Computed values

According to r2SCAN, the 12 O atoms (those within 4 Å of the defect) at interstitial H (charge -1; as H on metal; nearest metals In at 1.8 Å, In at 1.9 Å, In at 3.1 Å, In at 3.3 Å and Ga at 3.4 Å) in amorphous oxide with a metal composition of In:Ga:Zn = 3:1:1 (remark: not checked against measurements; a learned potential made the glass; usually not the lowest form at this charge; without the cell's charged background, about 0.2 eV higher per unit of positive charge) has a mean initial-state O 1s binding-energy shift (relative to the same atoms without the defect) of -0.15 eV.
According to r2SCAN, the 14 O atoms (those within 4 Å of the defect) at an O vacancy holding one H (charge -1; as H on metal; the missing O was bonded to 1 In, 1 Ga and 2 Zn; nearest metals Ga at 1.5 Å, Zn at 1.9 Å, In at 2.0 Å, Zn at 2.7 Å and Zn at 2.8 Å) in amorphous oxide with a metal composition of In:Ga:Zn = 5:1:6 (remark: not checked against measurements; a learned potential made the glass; it may ionize in a larger cell; metals trap two of the electrons, and in HSE06 such forms are almost never as stable as charge +1; without the cell's charged background, about 0.2 eV higher per unit of positive charge) has a mean initial-state O 1s binding-energy shift (relative to the same atoms without the defect) of -0.03 eV.